DFT results

Q: What does r2SCAN-L give for rhombohedral barium lanthanum tantalum oxide Ba₂LaTaO₆ in R3̄ ([11̄00] axis strained uniaxially by +1.6%) (remark: doubtful: the cells may differ in a second way, such as a distortion that only some of them made, so their differences needn't come from the stated change)?
A: The uniaxial stress (+ tensile, − compressive) is 1.772 GPa.

Task: estimate the HSE06 result for NaAg2ScCl6 in R-3 (+2% uniaxial strain along [1-100], other dimensions held).
Answer: uniaxial stress (+ tensile, − compressive) 0.809 GPa